Calculated properties

## tetragonal W2IrCo (P4/mmm), neutral antisite Co on the Ir sublattice (Co(Ir)), 32-atom cell, μi = μi(pure element)
DFT-PBEsol results
E_form: 0.76 eV

## monoclinic MgCd3Sn2O6 (Pm), neutral Sn vacancy (V(Sn)) (site 1 of 2), 24-atom cell, μi = μi(pure element)
SCAN+rVV10 results
remark: doubtful: it includes the strain energy of another functional's geometry
E_form: 3.68 eV

## tetragonal Ge5Si7 (P-4m2), neutral native Ge interstitial (Ge(i)), Ge-rich case, periodic cell with 48 atoms
DFT-HSE06 results
remark: doubtful: it includes the strain energy of another functional's geometry
E_form: 4.59 eV

## tetragonal LaZnGa3 (I4mm), neutral antisite La on the Zn sublattice (La(Zn)), 25-atom cell, μi = μi(pure element)
PET-MAD-S 1.6 (machine-learned potential) results
E_form: 2.44 eV

## CdAt2, neutral At vacancy (V(At)) in a sheet, At-rich case, periodic cell with 36 atoms
DFT-r2SCAN results
E_form: 2.64 eV

## Pt6CuIn (P4/mmm), neutral Pt vacancy (next to 4 Cu and 8 Pt), 32-atom cell, from the pure elements
OFR2 results
remark: doubtful: it includes the strain energy of another functional's geometry
E_form: 1.69 eV

## monoclinic Sc2MnNiO6 (P21/c), neutral Ni vacancy (V(Ni)), 40-atom cell, μi = μi(pure element)
DFT-PBEsol results
remark: not the ground state
E_form: 1.49 eV

## triclinic MgGaAlSe3Te (P1), neutral antisite Ga on the Al sublattice (Ga(Al)), 35-atom cell, μi = μi(pure element)
DFT-PBEsol results
E_form: 0.54 eV

## tetragonal Nb2Pt9Au (P4/mmm), neutral Pt vacancy (V(Pt)) (site 1 of 4), 24-atom cell, μi = μi(pure element)
PET-OMAD-S (machine-learned potential) results
E_form: 1.37 eV

## monoclinic CoAgCu (C2/m), neutral antisite Cu on the Co sublattice (Cu(Co)), 36-atom cell, μi = μi(pure element)
DFT-HSE06 results
remark: doubtful: it includes the strain energy of another functional's geometry
E_form: -0.83 eV

## triclinic FrSbO3 (P-1), neutral Sb vacancy (V(Sb)), 30-atom cell, μi = μi(pure element)
DFT-HSE06 results
E_form: 13.21 eV

## SnGe11 (C222), neutral Ge interstitial, 24-atom cell, Sn-rich
DFT-PBEsol results
remark: doubtful
E_form: 2.78 eV